DFT results

monoclinic SnAgCuY2 (Pm) was studied in SevenNet-0 (machine-learned potential) (remark: doubtful: the cell and its end members may not have kept one structure), where its enthalpy of mixing ΔH_mix from the Cmmm end members Y2Cu2Sn and Y2Ag2Sn equals 13.34 meV/atom.
Within DFT-PBEsol, Y4Cu3AgSn2 (Cm) (remark: doubtful: the cell and its end members may not have kept one structure) is found to have an enthalpy of mixing ΔH_mix from the Cmmm end members Y2Cu2Sn and Y2Ag2Sn of 11.95 meV/atom.